Computed values

r2SCAN+rVV10 predicts that polar Pca2₁ HfO$_2$ containing Sc on 6.25% of cation sites together with compensating O-site vacancies on 1.56% of O sites (lattice-matched to the polar phase's (001) plane under +1% biaxial strain, own minimum-energy orientation, cation disorder from a single Hf$_{30}$Sc$_2$O$_{63}$ SQS) has an ECN of Sc of 6.2, a mean bond length of scandium atoms of 2.139 angstrom, an ECN of Hf of 6.7, a mean bond length of hafnium atoms of 2.131 angstrom, an ECN of O of 3.4 and a mean bond length of oxygen atoms of 2.131 angstrom.